Computed values

crystal & case & theory & remark & net spin moment of the cell at charge 0 [μB] & largest Hirshfeld-projected spin on any one atom, an V atom, charge state 0 [μB] \\
\hline
V on Si's site with added H near the interface of nitrided SiO2 on the polar faces of 4H-SiC & 3.1 Å inside 4H-SiC at interface 1 with nitrided SiO2 (Si face, (0001)) & hybrid DFT (HSE06) & one site in one model & 2 & 1.72 \\